## InGaTe2 (P-3m1)
HISS results
calculated min. direct gap: 1.322 eV

## Li₂TiN₂ (#164)
HSE12s results
calculated min. direct gap: 2.865 eV